{"formula": "tetragonal Ca₂GaAl", "sg": "P4/mmm", "xc": "r²SCAN", "unscreened intraband plasma energy [eV]": 6.20, "minimum principal-axis bare plasma energy ħω_p,min [eV]": 6.12, "lowest plasmon energy ħω_pl [eV]": 12.11, "Q_LSP (−ε′/ε″) at 633 nm": 0.66, "solar absorptance of an opaque sample [%]": 34, "daylight transmittance of a 10 nm film [%]": 35}
{"formula": "orthorhombic RbNi₄(PO₄)₃", "sg": "Pnnm", "xc": "r²SCAN+U", "formation energy relative to the convex hull [meV per atom]": 4, "ρ [g/cm³]": 4.19}
{"formula": "LiSrYS3", "sg": "C2/m", "xc": "r²SCAN", "formation energy relative to the convex hull [meV per atom]": 1, "cohesive energy Ec [eV atom⁻¹]": 4.96, "ρ [g/cm³]": 3.43}
{"formula": "orthorhombic Mg₂Pd₅As", "sg": "Pbam", "xc": "r²SCAN", "small-sphere absorption in water over the 400–700 nm range [μm²/μm³]": 18, "small-sphere absorption in water over the 700–1350 nm range [μm²/μm³]": 4.7}
{"formula": "tetragonal SrPtAl₃", "sg": "I4mm", "xc": "r²SCAN", "density of states at the Fermi level with spin-orbit coupling [per eV per atom]": 0.40}
{"formula": "rhombohedral CoCrTe₆", "sg": "R3̄", "xc": "r²SCAN", "Co–Te nearest-neighbor distance [angstrom]": 2.55, "Cr–Te nearest-neighbor distance [angstrom]": 2.76}
{"formula": "monoclinic Ba₂Mg₂Bi₂Sb", "sg": "C2/m", "xc": "r²SCAN+rVV10", "magnitude of the Mg quadrupole coupling constant [MHz]": 2.37, "position of the highest-frequency peak in the magnesium NQR spectrum [MHz]": 0.655, "electric field gradient Vzz at Bi [×10²¹ V/m²]": 43.4, "ηQ(Bi)": 0.04, "magnitude of the Bi quadrupole coupling constant [MHz]": 443, "position of the highest-frequency peak in the bismuth NQR spectrum [MHz]": 73.8}
{"formula": "tetragonal Ba₃Mg₂Zn", "sg": "P4/mmm", "xc": "r²SCAN", "shear modulus [GPa]": 12.4, "E-modulus [GPa]": 30.3, "Poisson ratio": 0.22, "ρ [g/cm³]": 3.73, "modulus of hydrostatic compression [GPa]": 18.2, "universal anisotropy": 1.0}